Simulation summary

tetragonal carbon dioxide (CO<sub>2</sub>) (P4<sub>2</sub>/mnm, no. 136), 2 GPa / MGGAC (remark: doubtful) / hole mass (harmonic mean over directions): 2.671 m_e